Simulation summary

phase III TlNO₃ by r2SCAN => E_f -0.59 eV per atom; vs experiment: formation enthalpy -242 kJ/mol, or -0.502 eV/atom (orthorhombic, 298 K)
La1 O1 Sn1 (P4/nmm) by r2SCAN => E_f -2.33 eV per atom